Calculated properties

MEAM (force field) gives Ni₆CoMn (R-3m) a c11 of 292.5 GPa, a c12 of 165.9 GPa, a c13 of 93.51 GPa, a c33 of 363.6 GPa and a c44 of 13.34 GPa.
PET-OMat-S (machine-learned potential) predicts that InBN2 (R3m) has a c11 of -9470 GPa, a c12 of 9800 GPa, a c13 of 95.18 GPa, a c33 of 543.3 GPa and a c44 of -342.4 GPa.
MACE-MPA-0 (machine-learned potential) gives GeCO₄ (F-43m) a c11 of 161.2 GPa, a c12 of 150.9 GPa and a c44 of -28.53 GPa.
MACE-MPA-0 (machine-learned potential) gives Pt₂GeSi (P4/mmm) a c11 of 120.2 GPa, a c12 of 142.9 GPa, a c13 of 115.0 GPa, a c33 of 147.6 GPa and a c44 of -23.56 GPa.
PBE gives ZnAgH₃ (Pm-3m) (remark: doubtful: the cell is unstable against strain in DFT) a c11 of 48.83 GPa, a c12 of 76.64 GPa and a c44 of -21.82 GPa.
PET-OMAD-S (machine-learned potential) gives BiInS₂ (P3m1) a c11 of 16.30 GPa, a c12 of 19.89 GPa, a c13 of 6.95 GPa, a c33 of 8.90 GPa and a c44 of -3.20 GPa.
PET-MAD-S 1.6 (machine-learned potential) gives ZnLiC₁₂ (P6/mmm) a c11 of 535.2 GPa, a c12 of 108.3 GPa, a c13 of -11.08 GPa, a c33 of 29.66 GPa and a c44 of -0.48 GPa.
PET-MAD-S 1.6 (machine-learned potential) gives LuTlTe2 (I4/mcm) (remark: doubtful: the cell is unstable against strain in DFT) a c11 of 26.09 GPa, a c12 of 7.84 GPa, a c13 of 12.91 GPa, a c33 of 59.66 GPa and a c44 of -5.55 GPa.
SevenNet-l3i5 (machine-learned potential) predicts that Mn₄SrO₈ (R-3m) has a c11 of 122.6 GPa, a c12 of 135.3 GPa, a c13 of 37.92 GPa, a c33 of 109.8 GPa and a c44 of 15.96 GPa.
PBEsol predicts that AuReO4 (I41/a) (remark: doubtful: the cell is unstable against strain in DFT) has a c11 of 58.14 GPa, a c12 of 26.83 GPa, a c13 of 50.49 GPa, a c33 of 91.54 GPa and a c44 of -21.39 GPa.
MACE-MPA-0 (machine-learned potential) gives fcc molybdenum (remark: doubtful: the cell is unstable against strain in DFT) a c11 of 74.08 GPa, a c12 of 256.6 GPa and a c44 of -57.50 GPa.
PBE predicts that PbMgS₂ (R3m) (remark: doubtful: the cell is unstable against strain in DFT) has a c11 of 50.07 GPa, a c12 of 33.38 GPa, a c13 of 27.49 GPa, a c33 of 63.86 GPa and a c44 of -14.01 GPa.